- loss of one H atom from adsorbed CH3CH2OH to the Mo(110) surface, leaving CH3CHOH* and H*, at an iodine precoverage of 5.3 atoms per nm², 1.12 nm² cell: harmonic transition-state theory on RPBE//rev-vdW-DF2 (remark: the layer rearranges into a higher form than its reference, and a lower one may exist; the barrier may be too high, as the path starts above the reactants' lowest state; the reactant is unbound in this method, so this means little) log10(k_f/s⁻¹) at 200 °C -0.7, log10(k_f/s⁻¹) at 300 °C 1.5, log10(k_f/s⁻¹) at 400 °C 3.1
- reaction Ru(acac)2(CO)2* + O* → Ru(acac)2(CO)* + CO2* on Ru(10-15), acac: acetylacetonate: harmonic transition-state theory on optB88-vdW//rev-vdW-DF2 (remark: the same calculation in rev-vdW-DF2 missed its lab check on barriers; a lower path, on which other bonds change too, may exist; the barrier may be far too high, as the path may not begin at the reactant's lowest pose; only an estimate, as no saddle converged) log₁₀(k_1/s⁻¹), forward step, per site with θ = 1 for each adsorbed reactant, T = 200 °C -5.0, log₁₀(k_1/s⁻¹), forward step, per site with θ = 1 for each adsorbed reactant, T = 300 °C -1.9, log₁₀(k_1/s⁻¹), forward step, per site with θ = 1 for each adsorbed reactant, T = 400 °C 0.3, common logarithm of the rate constant of the back reaction in s⁻¹ per site, at 300 °C and unit coverages -14.2
- reaction Ir(cod)(Cp)* + O* → Ir(cyclo[CH2CH2CHCHCH2CHCHCH])(Cp)* + OH* on Ir(100), cod: 1,5-cyclooctadiene: harmonic transition-state theory on optB88-vdW//rev-vdW-DF2 (remark: the same calculation in rev-vdW-DF2 missed its lab check on barriers) log₁₀(k_1/s⁻¹), forward step, per site with θ = 1 for each adsorbed reactant, T = 200 °C -1.0, log₁₀(k_1/s⁻¹), forward step, per site with θ = 1 for each adsorbed reactant, T = 300 °C 1.4, log₁₀(k_1/s⁻¹), forward step, per site with θ = 1 for each adsorbed reactant, T = 400 °C 3.1
- dissociation of adsorbed (CH3)2NNH2 into adsorbed CH3N(CH2)NH2 and H on CH2CHCH2-precovered Rh(111) (3.0 CH2CHCH2 per nm²), 1.01 nm² cell: harmonic transition-state theory on r2SCAN+rVV10//rev-vdW-DF2 (remark: the same calculation in rev-vdW-DF2 missed its lab check on clean surfaces' barriers; the barrier may be too high, as the path starts above the reactants' lowest state; the layer rearranges into a higher form than its reference, and a lower one may exist; the slab's lower magnetic state isn't used; may be too fast, as any rise to the separated fragments isn't counted) log10(k_f/s⁻¹) at 200 °C 4.0, log10(k_f/s⁻¹) at 300 °C 5.6, log10(k_f/s⁻¹) at 400 °C 6.8